Computed values

| Formula | Symmetry | System | Functional | Result |
|---|---|---|---|---|
| Al8SbAs7 | F-43m | K on Al's site, an ordered alloy, on the 16e site with 4 As neighbours at a mean 2.48 Å | DD-RSH-CAM | K–As nearest-neighbour bond length for charge +1 2.96 Å; magnitude of the K displacement from its lattice site for defect charge +1 0.54 Å; K–As nearest-neighbour bond length for charge 0 2.89 Å; magnitude of the K displacement from its lattice site for defect charge 0 0.97 Å; K–As nearest-neighbour bond length for charge -1 2.84 Å; magnitude of the K displacement from its lattice site for defect charge -1 0.64 Å |
| Al2SbAs | P-4m2 | K on Al's site, an ordered alloy | DD-RSH-CAM | K–As nearest-neighbour bond length for charge -2 2.92 Å; magnitude of the K displacement from its lattice site for defect charge -2 1.00 Å |